Formula & Symmetry & Case & Functional & Remark & Result \\
\hline
α-cristobalite SiO2(101) with 4.9 single silanols per nm² & - & O atom (in H2IO3Si; bonded to 2 O) of the adsorbed product of the step O-SiH2I* + O3 → O-SiHI(OOOH)* (earlier: SiH2I2 binds at O-H and loses I as HI), coverage 0.61 per nm² & r2SCAN ΔSCF on r2SCAN+rVV10 geometries & its lab check passed, but had no case like this; the product may have lower forms; less sure, as electrons probably drifted into a level that the hole pulls down & O 1s BE (vs. E_vac of the adsorbate-free surface, one-point calibration to experiment) 541.20 eV; ΔBE(O 1s) vs. the substrate peak 3.23 eV; final-state term of ΔE_B(O 1s) relative to the substrate peak -0.22 eV \\
CaCuSn & Imm2, orthorhombic & geometry optimized at the r²SCAN level, axis convention a < c < b & LAK & - & (ρ₀λ)_a, constant mean free path 16.2 ×10⁻¹⁶ Ω m²; resistivity–mean free path product for transport along b, constant-λ approximation 41.8 ×10⁻¹⁶ Ω m²; ρλ along the c axis at constant λ 38.3 ×10⁻¹⁶ Ω m²; ρλ (constant λ, from direction-averaged σ) 26.8 ×10⁻¹⁶ Ω m² \\
bixbyite In2O3 & Ia-3 & N on O's site next to a vacancy of In, charge +2, C1 symmetry, further mode above the host's phonon bands: the highest of 4 calculated, largest on an O with 4 In as neighbours & r2SCAN & the defect has a further local mode, which wasn't calculated & harmonic vibrational frequency 897 cm^-1 \\
ruthenium metal & Fm-3m, cubic & [221] tensile deformation with full transverse and shear relaxation & PBEsol & not checked against measurements; in r2SCAN an instability sets in before the peak & engineering tensile strain at peak stress 15 % \\
rutile germanium oxide & P42/mnm, tetragonal & Mo_Ge, charge 0, spin 1, about D2h symmetry, nucleus: Mo with 6 O at 1.97 to 1.99 Å, part of the defect and with the most spin & PBEsol on HSE06 geometries & - & net spin within the atom's Voronoi cell 1.463 electrons \\
a-InGaO (In:Ga = 1:2) & - & O atom (bonded to 2 In and 2 Ga; 3.41 Å from the defect) at an O vacancy (charge +2; the missing O was bonded to 1 In and 2 Ga; nearest metals Ga at 2.1 Å, Ga at 2.4 Å, Ga at 2.8 Å, In at 3.2 Å and Ga at 3.4 Å) & LAK on r2SCAN geometries & such values missed their lab check; a learned potential made the glass; includes a lasting rearrangement of the glass & ¹⁷O quadrupole coupling constant (C_Q) -3.21 MHz \\
the reaction CH3CH(CH3)NC(CH3)NC(CH3)CH3* → CH3CH(CH3)NC(CH3)N* + CH3CCH3* on Al/Cu-terminated θ-CuAl2(101) & - & - & rev-vdW-DF2 & not checked against measurements & reaction energy with each species adsorbed separately -0.06 eV \\
reactant adduct in the vapor-phase protolysis step TaCl4F + HF → TaCl3F2 + HCl & - & 2S+1 = 1 & ωB97X-D3(BJ) & - & r(Ta–Cl) of the scissile bond 2.36 Å; Mayer bond order (MBO) of the Ta–Cl bond cleaved during the reaction 0.99; r(H–F) of the scissile bond 0.95 Å; Mayer bond order (MBO) of the H–F bond cleaved during the reaction 0.89; tantalum–fluorine distance for the bond that the reaction forms 2.41 Å; Mayer bond index of the Ta-F bond that the reaction creates 0.23 \\
V2N & P-31m & interstitial B, under 1 bar each of B2H6 and H2, if no compound forms & RPBE on rescaled r2SCAN geometries & not checked against measurements; the lowest interstitial has a host atom off its site, which may take a high barrier to reach; in the undisturbed crystal it would dissolve less, bind to vacancies more strongly and perhaps move faster; beyond the dilute limit, so only a formal value & log10 of the equilibrium concentration of dissolved B in atoms per host atom at 400 °C 0.3; log10 of the equilibrium concentration of dissolved B in atoms per host atom at 800 °C 2.0 \\
reaction HF* → F* + H* on Si-terminated PtSi(011) (axes b < a < c) precovered with 5.7 F per nm² & - & lateral cell area: 1.58 nm² & rev-vdW-DF2 & this method missed its lab check on clean surfaces' barriers; the surface itself rearranges; counts from the reactant's rearranged layer; the top may be too high, as its layer is in a higher form than the reactant's & transition-state energy relative to the gas-phase reactant 0.87 eV; difference in gas-referenced transition-state energy between the covered and clean surfaces (covered − clean) 0.83 eV \\
aqueous-phase Si–Si bond scission by water (aided by H3PO4) in the SiHF2-SiH3 cluster model of Si & - & explicit solvation by 3 further H2O, 1 mol dm⁻³ etchant, by an associative mechanism & ωB97M-V/C-PCM//B3LYP-D4 & this method missed its lab check & reactant-complex free energy at 25 °C, referenced to the free reactants 17.3 kJ mol⁻¹; Gibbs energy of activation for TS1 measured from the separated reactants (Si-O formation and H transfer, 25 °C) 53.7 kJ mol⁻¹; Gibbs free energy change for forming the intermediate adduct from the separated reactants at 25 °C 46.5 kJ mol⁻¹; Gibbs free energy of TS2 (Si–Si cleavage and H transfer) relative to the separated reactants at 25 °C 110.9 kJ mol⁻¹; Gibbs energy ΔG of the post-reactive complex relative to the reactants at infinite separation (25 °C) -99.6 kJ mol⁻¹ \\
amorphous In-Ga-Zn-O (In:Ga:Zn = 3:2:1) & - & Zn atom (neighbours O at 1.92, 1.92, 2.03 and 2.23 Å; nearest metal In at 3.08 Å; 2.61 Å from the defect) at an O vacancy (charge +2; the missing O was bonded to 1 In, 1 Ga and 2 Zn; nearest metals In at 2.2 Å, Zn at 2.3 Å, Ga at 2.5 Å, Zn at 2.6 Å and In at 3.6 Å) & r2SCAN & such values missed their lab check; a learned potential made the glass; includes a lasting rearrangement of the glass & C_Q (e²qQ/h) of ⁶⁷Zn 43.0 MHz; quadrupolar asymmetry 0.71 \\
3C-silicon carbide & F-43m, cubic & Mg_C, off-site Mg (Mg_i-vacancy-like), q = +1, spin moment 1 μ_B per defect, n_def = 1×10²⁰ cm⁻³, carrier scattering not included & r2SCAN + T-matrix and Boltzmann transport & this method missed its lab check on dopants that give free carriers; the defect's scattering is probably a little low; leaves out scattering by the defect's spin or reorientation; may not be converged in the phonon mesh; rough, as its electronic state depends on the k-points & reduction in lattice thermal conductivity at 300 K 71 %; defect contribution to the thermal resistivity at 300 K 4.8 m K/kW \\
bare TiN(100) & - & intact adsorbed CH2, coverage 0.86 per nm² & r2SCAN on r2SCAN+rVV10 geometries & - & WF after adsorption 2.77 eV \\
α-Al2O3(0001) after chlorination, with 5.1 terminal Cl/nm² and 5.1 bridging OH/nm² & - & reaction O-H* + AlCl3 → O-AlCl2* + HCl (first ligand exchange), lateral cell size 1.37 nm² & transition-state theory on rev-vdW-DF2//r2SCAN+rVV10 & r2SCAN+rVV10 missed its lab check on barriers; a higher saddle may lie on the way & decadic logarithm of the rate of passage over the barrier (s⁻¹ per empty site) starting from gas at 1 Torr and 100 °C -13.8; decadic logarithm of the rate of passage over the barrier (s⁻¹ per empty site) starting from gas at 1 Torr and 200 °C -11.0; decadic logarithm of the rate of passage over the barrier (s⁻¹ per empty site) starting from gas at 1 Torr and 300 °C -9.2; decadic logarithm of the rate of passage over the barrier (s⁻¹ per empty site) starting from gas at 1 Torr and 400 °C -7.9; log10 surface reaction rate constant (s⁻¹, from the adsorbed state, 100 °C) -10.0; log10 surface reaction rate constant (s⁻¹, from the adsorbed state, 200 °C) -5.5 \\
nickel monosilicide & Pnma, orthorhombic & one C atom captured by the Si monovacancy & RPBE on rescaled r2SCAN geometries & not checked against measurements & common logarithm of the vacancy content per matrix atom that puts half of the C in C–vacancy complexes at 100 °C -18.0; common logarithm of the vacancy content per matrix atom that puts half of the C in C–vacancy complexes at 400 °C -10.2; common logarithm of the vacancy content per matrix atom that puts half of the C in C–vacancy complexes at 800 °C -6.6 \\